Calculations on Sc2SbTe (space group P63/mmc) with r2SCAN+rVV10 yield a current spin polarisation (positive for majority spin) of 0.00 %, an rms Fermi velocity of 3.97 10⁵ m/s, a smallest principal plasma frequency of 2.04 eV, a resistivity–mean free path product of 20.1 10⁻¹⁶ Ω m², a ρλ figure of merit along the optimum axis of 15.9 10⁻¹⁶ Ω m² and a ρ0λ along the worst transport axis of 42.2 10⁻¹⁶ Ω m².

With r2SCAN, we obtain for copper germanide (space group P63/mmc) a current spin polarisation (positive for majority spin) of 0.00 %, a smallest principal plasma frequency of 6.58 eV, a highest Drude plasma frequency along any direction of 7.21 eV, a resistivity–mean free path product of 10.1 10⁻¹⁶ Ω m², a ρλ figure of merit along the optimum axis of 9.1 10⁻¹⁶ Ω m² and a ρ0λ along the worst transport axis of 10.8 10⁻¹⁶ Ω m².

Calculations on beta-brass (CuZn) (space group Pm-3m) with r2SCAN+rVV10 yield a current spin polarisation (positive for majority spin) of 0.00 %, an rms Fermi velocity of 14.15 10⁵ m/s, a smallest principal plasma frequency of 9.97 eV, a resistivity–mean free path product of 7.0 10⁻¹⁶ Ω m², a ρλ figure of merit along the optimum axis of 7.0 10⁻¹⁶ Ω m² and a ρ0λ along the worst transport axis of 7.0 10⁻¹⁶ Ω m².

Calculations on Na1 Nb1 O6 Ti1 Y1 (space group P21) with r2SCAN+rVV10 yield a current spin polarisation (positive for majority spin) of 100 %, an rms Fermi velocity of 1.85 10⁵ m/s, a smallest principal plasma frequency of 1.31 eV, a resistivity–mean free path product of 45.6 10⁻¹⁶ Ω m², a ρλ figure of merit along the optimum axis of 32.1 10⁻¹⁶ Ω m² and a ρ0λ along the worst transport axis of 68.3 10⁻¹⁶ Ω m².

With r2SCAN, we obtain for K1 O6 Si2 Sr1 (space group Fm-3m) a current spin polarisation (positive for majority spin) of 0.00 %, a smallest principal plasma frequency of 2.61 eV, a highest Drude plasma frequency along any direction of 2.61 eV, a resistivity–mean free path product of 18.8 10⁻¹⁶ Ω m², a ρλ figure of merit along the optimum axis of 18.8 10⁻¹⁶ Ω m² and a ρ0λ along the worst transport axis of 18.8 10⁻¹⁶ Ω m².

Calculations on In4 Sn1 (space group I4/m) with r2SCAN+rVV10 yield a current spin polarisation (positive for majority spin) of 0.00 %, an rms Fermi velocity of 14.57 10⁵ m/s, a smallest principal plasma frequency of 9.08 eV, a resistivity–mean free path product of 7.8 10⁻¹⁶ Ω m², a ρλ figure of merit along the optimum axis of 7.4 10⁻¹⁶ Ω m² and a ρ0λ along the worst transport axis of 8.9 10⁻¹⁶ Ω m².

Calculations on Al1 Cu3 Ga3 (space group P-3m1) with r2SCAN yield a current spin polarisation (positive for majority spin) of 0.00 %, a smallest principal plasma frequency of 5.48 eV, a highest Drude plasma frequency along any direction of 7.29 eV, a resistivity–mean free path product of 11.0 10⁻¹⁶ Ω m², a ρλ figure of merit along the optimum axis of 9.6 10⁻¹⁶ Ω m² and a ρ0λ along the worst transport axis of 15.8 10⁻¹⁶ Ω m².

Calculations on S7 Sc3 Tb2 (space group C2/m) with r2SCAN yield a current spin polarisation (positive for majority spin) of 0.00 % and a maximum-to-median ratio of the three principal plasma frequencies of 2.2.

Calculations on Al12 Cu12 Mg5 (space group I-43m) with r2SCAN yield a current spin polarisation (positive for majority spin) of 0.00 %, a smallest principal plasma frequency of 3.88 eV, a highest Drude plasma frequency along any direction of 3.88 eV, a resistivity–mean free path product of 18.5 10⁻¹⁶ Ω m², a ρλ figure of merit along the optimum axis of 18.5 10⁻¹⁶ Ω m² and a ρ0λ along the worst transport axis of 18.5 10⁻¹⁶ Ω m².

Calculations on α-MoB2 (space group P6/mmm) with r2SCAN yield a current spin polarisation (positive for majority spin) of 0.00 %, a smallest principal plasma frequency of 8.13 eV, a highest Drude plasma frequency along any direction of 9.08 eV, a resistivity–mean free path product of 5.1 10⁻¹⁶ Ω m², a ρλ figure of merit along the optimum axis of 4.5 10⁻¹⁶ Ω m² and a ρ0λ along the worst transport axis of 5.5 10⁻¹⁶ Ω m².

Calculations on Ga4Sn (space group R-3m) with r2SCAN+rVV10 yield a current spin polarisation (positive for majority spin) of 0.00 %, an rms Fermi velocity of 14.52 10⁵ m/s, a smallest principal plasma frequency of 8.80 eV, a resistivity–mean free path product of 7.1 10⁻¹⁶ Ω m², a ρλ figure of merit along the optimum axis of 6.3 10⁻¹⁶ Ω m² and a ρ0λ along the worst transport axis of 9.3 10⁻¹⁶ Ω m².

Calculations on lutetium monotelluride (space group P63/mmc) with r2SCAN+rVV10 yield a current spin polarisation (positive for majority spin) of 0.00 %, an rms Fermi velocity of 4.67 10⁵ m/s, a smallest principal plasma frequency of 3.45 eV, a resistivity–mean free path product of 18.6 10⁻¹⁶ Ω m², a ρλ figure of merit along the optimum axis of 14.7 10⁻¹⁶ Ω m² and a ρ0λ along the worst transport axis of 21.4 10⁻¹⁶ Ω m².

Calculations on Cu9Zn5 (space group R-3m) with r2SCAN yield a current spin polarisation (positive for majority spin) of 0.00 %, a smallest principal plasma frequency of 8.16 eV, a highest Drude plasma frequency along any direction of 8.35 eV, a resistivity–mean free path product of 8.4 10⁻¹⁶ Ω m², a ρλ figure of merit along the optimum axis of 8.0 10⁻¹⁶ Ω m² and a ρ0λ along the worst transport axis of 9.1 10⁻¹⁶ Ω m².

Calculations on Ge4S5 (space group P-3m1) with r2SCAN+rVV10 yield a current spin polarisation (positive for majority spin) of 0.00 %, an rms Fermi velocity of 4.42 10⁵ m/s, a smallest principal plasma frequency of 2.13 eV, a resistivity–mean free path product of 30.4 10⁻¹⁶ Ω m², a ρλ figure of merit along the optimum axis of 25.6 10⁻¹⁶ Ω m² and a ρ0λ along the worst transport axis of 48.6 10⁻¹⁶ Ω m².

With r2SCAN, we obtain for In1 N2 Sc3 (space group P63/mmc) a current spin polarisation (positive for majority spin) of 0.00 %, a smallest principal plasma frequency of 1.09 eV, a highest Drude plasma frequency along any direction of 4.98 eV, a resistivity–mean free path product of 16.6 10⁻¹⁶ Ω m², a ρλ figure of merit along the optimum axis of 11.4 10⁻¹⁶ Ω m² and a ρ0λ along the worst transport axis of 167.8 10⁻¹⁶ Ω m².

Calculations on Cs1 F6 In3 (space group Fm-3m) with r2SCAN+rVV10 yield a current spin polarisation (positive for majority spin) of 0.00 %, an rms Fermi velocity of 3.89 10⁵ m/s, a smallest principal plasma frequency of 1.08 eV, a resistivity–mean free path product of 172.5 10⁻¹⁶ Ω m², a ρλ figure of merit along the optimum axis of 172.5 10⁻¹⁶ Ω m² and a ρ0λ along the worst transport axis of 172.5 10⁻¹⁶ Ω m².

Calculations on Ba1 Sc1 Si1 (space group P4/nmm) with r2SCAN+rVV10 yield a current spin polarisation (positive for majority spin) of 21 %, an rms Fermi velocity of 3.36 10⁵ m/s, a smallest principal plasma frequency of 2.04 eV, a resistivity–mean free path product of 38.8 10⁻¹⁶ Ω m², a ρλ figure of merit along the optimum axis of 38.6 10⁻¹⁶ Ω m² and a ρ0λ along the worst transport axis of 39.0 10⁻¹⁶ Ω m².

Calculations on Cd3In (space group Pm-3m) with r2SCAN+rVV10 yield a current spin polarisation (positive for majority spin) of 0.00 %, an rms Fermi velocity of 15.83 10⁵ m/s, a smallest principal plasma frequency of 9.67 eV, a resistivity–mean free path product of 8.5 10⁻¹⁶ Ω m², a ρλ figure of merit along the optimum axis of 8.5 10⁻¹⁶ Ω m² and a ρ0λ along the worst transport axis of 8.5 10⁻¹⁶ Ω m².

Calculations on LaTe2S (space group I41/amd) with r2SCAN+rVV10 yield a current spin polarisation (positive for majority spin) of 0.00 %, an rms Fermi velocity of 16.93 10⁵ m/s, a smallest principal plasma frequency of 0.21 eV, a resistivity–mean free path product of 19.8 10⁻¹⁶ Ω m², a ρλ figure of merit along the optimum axis of 13.2 10⁻¹⁶ Ω m² and a highest Drude plasma frequency along any direction of 7.94 eV.

Calculations on Ga9 La2 Rh3 (space group Cmcm) with r2SCAN yield a current spin polarisation (positive for majority spin) of 0.00 %, a smallest principal plasma frequency of 2.27 eV, a highest Drude plasma frequency along any direction of 3.27 eV, a resistivity–mean free path product of 25.5 10⁻¹⁶ Ω m², a ρλ figure of merit along the optimum axis of 20.8 10⁻¹⁶ Ω m² and a ρ0λ along the worst transport axis of 40.4 10⁻¹⁶ Ω m².

With r2SCAN, we obtain for Pd2 Zr1 (space group I4/mmm) a current spin polarisation (positive for majority spin) of 0.00 %, a smallest principal plasma frequency of 3.53 eV, a highest Drude plasma frequency along any direction of 4.81 eV, a resistivity–mean free path product of 13.0 10⁻¹⁶ Ω m², a ρλ figure of merit along the optimum axis of 10.8 10⁻¹⁶ Ω m² and a ρ0λ along the worst transport axis of 21.8 10⁻¹⁶ Ω m².

With r2SCAN, we obtain for S4 Sc3 (space group Cmmm) a current spin polarisation (positive for majority spin) of 0.00 %, a smallest principal plasma frequency of 3.27 eV, a highest Drude plasma frequency along any direction of 3.95 eV, a resistivity–mean free path product of 23.3 10⁻¹⁶ Ω m², a ρλ figure of merit along the optimum axis of 21.3 10⁻¹⁶ Ω m² and a ρ0λ along the worst transport axis of 27.4 10⁻¹⁶ Ω m².

With r2SCAN, we obtain for Mg2 Pd1 Sb1 (space group F-43m) a current spin polarisation (positive for majority spin) of 0.00 %, a smallest principal plasma frequency of 5.54 eV, a highest Drude plasma frequency along any direction of 5.54 eV, a resistivity–mean free path product of 10.5 10⁻¹⁶ Ω m², a ρλ figure of merit along the optimum axis of 10.5 10⁻¹⁶ Ω m² and a ρ0λ along the worst transport axis of 10.5 10⁻¹⁶ Ω m².

With r2SCAN, we obtain for Sc3 Se1 Te2 (space group R-3m) a current spin polarisation (positive for majority spin) of -10 %, a smallest principal plasma frequency of 2.43 eV, a highest Drude plasma frequency along any direction of 3.04 eV, a resistivity–mean free path product of 20.0 10⁻¹⁶ Ω m², a ρλ figure of merit along the optimum axis of 18.3 10⁻¹⁶ Ω m² and a ρ0λ along the worst transport axis of 24.8 10⁻¹⁶ Ω m².